Calculated properties

ordered Cd₀.₅Zn₀.₅Se₀.₅Te₀.₅ in R3m, rhombohedral by HSE06 => enthalpy of formation -0.63 eV per atom